Rb2CrF8 (space group C2/m); r²SCAN; valence-band hole effective mass at an angle of 5° to c: 40 mₑ
La7ReCl12 (space group R-3); r2SCAN+rVV10; hole eff. mass (ab plane): 12 mₑ; mh* (∥ c): 1.6 mₑ
CaBiF6 (space group R-3); r²SCAN; hole eff. mass (ab plane): 39 mₑ
TlSrFe2Br8 (space group P1); r2SCAN+U+rVV10; effective mass of holes at 10° to the a-axis: 28 mₑ
HgCrF6 (space group P-1); r2SCAN+U; effective mass of holes at an angle of 18° to [011]: 2.3 mₑ; effective mass of holes at an angle of 21° to [1−11]: 4.2 mₑ; mh at 7° to the (100) plane normal: 9.0 mₑ
BaRuV2O8 (space group C2/m); r²SCAN; mh* along b: 1.0 mₑ; a-axis hole mass mh,a: 3.0 mₑ
RhAs2O6 (space group C2/m); r²SCAN; hole mass 16° off the ab-plane normal: 2.5 mₑ; mh* along b: 4.4 mₑ; effective mass of holes at 16° to the a-axis: 11 mₑ
ZnMn3O10 (space group P-1); r2SCAN+U+rVV10; effective mass of holes at 7° to the b-axis: 46 mₑ
RbTlOsCl6 (space group C2); r2SCAN+rVV10; valence-band hole effective mass at an angle of 2° to c: 4.1 mₑ
NaMnIBr2 (space group P21/m); r2SCAN+U+rVV10; mh* along b: 0.37 mₑ
rock-salt PbTe; HSE06 with spin–orbit coupling; valence-band hole effective mass: 0.065 mₑ; effective density of states for holes at T = 300 K: 2.2e+18 per cm³ [measured: hole mass = 0.2 m_e (rock salt)]
K2NpI2Cl4 (space group C2/m); r2SCAN+rVV10; hole mass 19° off the ab-plane normal: 3.0 mₑ; mh* along b: 8.7 mₑ; effective mass of holes at 19° to the a-axis: 31 mₑ
GdNb2O6 (space group P-1); r²SCAN; valence-band hole effective mass at an angle of 4° to c: 0.94 mₑ; effective mass of holes at 27° to the a-axis: 5.2 mₑ; effective hole mass at 13 degrees from the direction perpendicular to the a–c plane: 14 mₑ
CsV4S8 (space group C2); r²SCAN; mh* along b: 0.41 mₑ; effective mass of holes at 4° to the a-axis: 2.8 mₑ; hole mass 4° off the ab-plane normal: 6.9 mₑ
Cs8Au3I4 (space group C2/m); r2SCAN+rVV10; mh* along b: 2.6 mₑ; effective mass of holes at 10° to the a-axis: 4.6 mₑ; hole mass 10° off the ab-plane normal: 6.2 mₑ
Ca5BiP2 (space group I4/mcm); r2SCAN+rVV10; hole eff. mass (ab plane): 2.4 mₑ; mh* (∥ c): 0.84 mₑ